Q: What does hybrid DFT (HSE06) give for α′-InAg₃ (+3.6% shear strain between [110] and [001]) (remark: without LO-TO splitting)?
A: The highest zone-center phonon frequency is 148 cm-1.

Q: What does DFT-PBEsol give for AlZr₂Y (space group P4/mmm, No. 123) (remark: without LO-TO splitting)?
A: The highest zone-center phonon frequency is 237 cm-1.

Q: What does MACE-MPA-0 (machine-learned potential) give for MoLi₂NaF₆ (space group R-3, No. 148) (remark: without LO-TO splitting)?
A: The highest zone-center phonon frequency is 499 cm-1.

Q: What does DFT-PBEsol give for Sc₂RbCsO₄ (space group P-6m2, No. 187) (remark: without LO-TO splitting)?
A: The highest zone-center phonon frequency is 569 cm-1.

Task: estimate the MACE-MPA-0 (machine-learned potential) result for Sc6CuAuIn4 (space group I4/mmm) (+3% biaxial strain in the (001) plane, other dimensions held) (remark: without LO-TO splitting).
Answer: highest zone-center phonon frequency 185 cm-1

Task: estimate the hybrid DFT (HSE06) result for GaRhRuHf (space group F-43m, No. 216) (+3% biaxial strain in the (001) plane) (remark: without LO-TO splitting).
Answer: highest zone-center phonon frequency 226 cm-1

Task: estimate the DFT (r2SCAN) result for Ca3CdO4 (space group Pmmm) (-0.5% biaxial strain in the (001) plane) (remark: without LO-TO splitting).
Answer: highest zone-center phonon frequency 468 cm-1

Q: What does PET-OMat-S (machine-learned potential) give for HfRhCuSi2 (space group I-4m2) (remark: without LO-TO splitting)?
A: The highest zone-center phonon frequency is 516 cm-1.

Task: estimate the DFT-PBEsol result for WTaTi₂C₄ (space group P2/m, No. 10) (remark: without LO-TO splitting).
Answer: highest zone-center phonon frequency 728 cm-1

Q: What does hybrid DFT (HSE06) give for ZnCdK₂F₆ (space group Fm-3m, No. 225) (remark: without LO-TO splitting)?
A: The highest zone-center phonon frequency is 521 cm-1.

Q: What does DFT-PBEsol give for ZrPt2Cu (space group I4/mmm) (remark: without LO-TO splitting)?
A: The highest zone-center phonon frequency is 211 cm-1.

Q: What does hybrid DFT (HSE06) give for BiLi₄RbCsSb (space group Pmm2, No. 25) (at 8 GPa) (remark: without LO-TO splitting)?
A: The highest zone-center phonon frequency is 474 cm-1.

Task: estimate the DFT (LDA) result for RuO4 (space group I-42m) (at 6 GPa) (remark: without LO-TO splitting).
Answer: highest zone-center phonon frequency 976 cm-1

Task: estimate the hybrid DFT (HSE06) result for RuZr₃ (space group Immm, No. 71) (remark: without LO-TO splitting).
Answer: highest zone-center phonon frequency 215 cm-1

Task: estimate the DFT (r2SCAN) result for ordered Sc₀.₅Ga₀.₅N (space group R-3m, No. 166) (-1% uniaxial strain along [0001]) (remark: without LO-TO splitting).
Answer: highest zone-center phonon frequency 663 cm-1

Q: What does hybrid DFT (HSE06) give for CuAg₃Cl₄ (space group I-42m, No. 121) (+3.6% biaxial strain in the (100) plane) (remark: without LO-TO splitting)?
A: The highest zone-center phonon frequency is 211 cm-1.

Task: estimate the hybrid DFT (HSE06) result for RuFrF₆ (space group R-3m, No. 166) (remark: without LO-TO splitting).
Answer: highest zone-center phonon frequency 670 cm-1

Task: estimate the DFT-PBEsol result for Cu₄Ti₃ (space group I4/mmm, No. 139) (+0.5% uniaxial strain along [001]) (remark: without LO-TO splitting).
Answer: highest zone-center phonon frequency 321 cm-1

Task: estimate the rVV10 result for SiH₃I (space group Pmn2₁, No. 31) (remark: without LO-TO splitting).
Answer: highest zone-center phonon frequency 2190 cm-1

Task: estimate the DFT (LDA) result for AuRaSeF (space group P4/nmm, No. 129) (remark: without LO-TO splitting).
Answer: highest zone-center phonon frequency 255 cm-1

Task: estimate the MACE-MPA-0 (machine-learned potential) result for CaCs₂S₂O₈ (space group R-3m, No. 166) (remark: without LO-TO splitting).
Answer: highest zone-center phonon frequency 1127 cm-1

Q: What does DFT-PBEsol give for WY₆O₁₂ (space group R-3, No. 148) (+2.4% uniaxial strain along [0001], other dimensions held) (remark: without LO-TO splitting)?
A: The highest zone-center phonon frequency is 760 cm-1.

Task: estimate the PET-OMat-S (machine-learned potential) result for zinc titanium nitride (space group I-42d, No. 122) (remark: without LO-TO splitting).
Answer: highest zone-center phonon frequency 741 cm-1

Q: What does DFT-PBEsol give for GaNiRuSc (space group F-43m, No. 216) (remark: without LO-TO splitting)?
A: The highest zone-center phonon frequency is 267 cm-1.